First-principles data

Q: What does AM05 give for orthorhombic Rb2K2Zn2SiGe (Amm2)?
A: The formation energy from the elements is -0.01 eV atom⁻¹.

Task: estimate the r2SCAN-L result for a V_Mg (q = 0) center in tetragonal Mg2Sc3Hf (P4/mmm) (24-atom cell, from the pure elements) (remark: doubtful: it includes the strain energy of another functional's geometry).
Answer: formation energy 1.91 eV